DFT results

ZnAl2Te4 in I-4; r2SCAN; theoretical density 4.81 g cm⁻³; formation energy ΔEcp relative to the most competing phases -15 meV/atom; cohesive energy per atom 3.11 eV/atom [experiment: density = 4.95 g/cm³ (defect chalcopyrite, structure assignment uncertain)]
iron rhodium oxide FeRh2O4 in I4_1/amd; r2SCAN+U; theoretical density 6.86 g cm⁻³; formation energy ΔEcp relative to the most competing phases 45 meV/atom
V5MoSi2 in P-4m2; r2SCAN; theoretical density 6.46 g cm⁻³; formation energy ΔEcp relative to the most competing phases 2 meV/atom; cohesive energy per atom 5.30 eV/atom; total density of states (TDOS) at EF 1.12 per eV per atom
InSn4Sb7 in P-3m1; optB88-vdW; theoretical density 6.50 g cm⁻³; formation energy ΔEcp relative to the most competing phases 25 meV/atom; total density of states (TDOS) at EF 0.41 per eV per atom
mercury telluride HgTe6 in C2/c; r2SCAN+rVV10; theoretical density 6.96 g cm⁻³; formation energy ΔEcp relative to the most competing phases 16 meV/atom; cohesive energy per atom 2.26 eV/atom
titanium niobium oxide TiNb3O8 in P-4m2; r2SCAN; theoretical density 4.87 g cm⁻³; formation energy ΔEcp relative to the most competing phases 98 meV/atom; cohesive energy per atom 6.72 eV/atom; total density of states (TDOS) at EF 0.44 per eV per atom
B-niobium(V) oxide; r2SCAN+rVV10; theoretical density 5.30 g cm⁻³; formation energy ΔEcp relative to the most competing phases -96 meV/atom; cohesive energy per atom 6.88 eV/atom [experiment: density = 5.29 g/cm³ (B, X-ray); Nb2O5 (phase not stated): cohesive energy = 6.79 eV per atom]
Ga2CdSiN4 in R-3; r2SCAN; theoretical density 4.06 g cm⁻³; cohesive energy per atom 4.22 eV/atom
intermetallic ScTiRu2 in P4/mmm; PBEsol; theoretical density 8.18 g cm⁻³; formation energy ΔEcp relative to the most competing phases -5 meV/atom; total density of states (TDOS) at EF 0.46 per eV per atom
ZnIn5O8 in F-43m; r2SCAN+rVV10; theoretical density 6.83 g cm⁻³; formation energy ΔEcp relative to the most competing phases 68 meV/atom; cohesive energy per atom 4.45 eV/atom; total density of states (TDOS) at EF 0.08 per eV per atom
MnCd2RbCsTe4 in Ima2; r2SCAN+rVV10; theoretical density 5.16 g cm⁻³; formation energy ΔEcp relative to the most competing phases 17 meV/atom; cohesive energy per atom 2.83 eV/atom
intermetallic AcAuSn in F-43m; r2SCAN; theoretical density 9.78 g cm⁻³; cohesive energy per atom 4.28 eV/atom; total density of states (TDOS) at EF 0.017 per eV per atom
ordered Cd0.5Zn0.5HfN2 in P3m1; r2SCAN+rVV10; theoretical density 9.63 g cm⁻³; cohesive energy per atom 5.57 eV/atom
ordered CdSn0.25Ge0.5Si0.25As2 in P1; r2SCAN+rVV10; theoretical density 5.49 g cm⁻³; formation energy ΔEcp relative to the most competing phases 2 meV/atom; cohesive energy per atom 3.04 eV/atom
NiCu7 in Fm-3m; r2SCAN; theoretical density 9.24 g cm⁻³; formation energy ΔEcp relative to the most competing phases 5 meV/atom; total density of states (TDOS) at EF 0.30 per eV per atom
FeRhO4H2 in R3m; r2SCAN+rVV10; theoretical density 5.07 g cm⁻³; formation energy ΔEcp relative to the most competing phases 71 meV/atom; cohesive energy per atom 4.55 eV/atom
lithium palladium arsenide Li5Pd4As in P4/m; r2SCAN; theoretical density 6.46 g cm⁻³; cohesive energy per atom 3.23 eV/atom; total density of states (TDOS) at EF 0.236 per eV per atom
NaSrS in P4/nmm; r2SCAN; theoretical density 2.49 g cm⁻³; formation energy ΔEcp relative to the most competing phases 111 meV/atom; cohesive energy per atom 3.47 eV/atom; total density of states (TDOS) at EF 0.21 per eV per atom
InGe2P in Pmn2_1; r2SCAN+rVV10; theoretical density 5.03 g cm⁻³; cohesive energy per atom 3.72 eV/atom
PtSeS in F-43m; r2SCAN+rVV10; theoretical density 7.75 g cm⁻³; formation energy ΔEcp relative to the most competing phases 15 meV/atom; cohesive energy per atom 4.39 eV/atom
In2O in P-3m1; r2SCAN+rVV10; theoretical density 6.90 g cm⁻³; formation energy ΔEcp relative to the most competing phases 287 meV/atom; cohesive energy per atom 3.49 eV/atom; total density of states (TDOS) at EF 0.20 per eV per atom [experiment: In2O (phase not stated): density = 6.99 g/cm³]
hafnium germanate in Cmmm; r2SCAN; theoretical density 7.96 g cm⁻³; formation energy ΔEcp relative to the most competing phases 119 meV/atom; cohesive energy per atom 6.31 eV/atom
cesium cobalt arsenide CsCo4As4 in Cmmm; r2SCAN; theoretical density 5.15 g cm⁻³; formation energy ΔEcp relative to the most competing phases 28 meV/atom; cohesive energy per atom 3.72 eV/atom; total density of states (TDOS) at EF 0.22 per eV per atom
intermetallic W3Ir in P6_3/mmc; r2SCAN; theoretical density 19.92 g cm⁻³; formation energy ΔEcp relative to the most competing phases 324 meV/atom; cohesive energy per atom 7.58 eV/atom; total density of states (TDOS) at EF 1.13 per eV per atom